compound & symmetry & case & theory & remark & result \\
\hline
Sr2PdO4 & Pbam & N substituting for O (next to 1 Pd), 1 in 16 & DD-r2SCANH & - & calculated widest gap near the Fermi level 1.790 eV; calculated gap between filled and empty levels 1.790 eV; net spin moment of the cell 1 μB; largest spin moment on one atom 0.731 μB \\
rhombohedral La$_3$Y$_3$ScSe$_8$ & R$\bar{3}$m & neutral vacancy on the Y sublattice, 30-atom cell, μ$_i$ = μ$_i$(pure element) & r2SCAN+SOC & doubtful: it includes the strain energy of another functional's geometry & formation energy 1.9 eV \\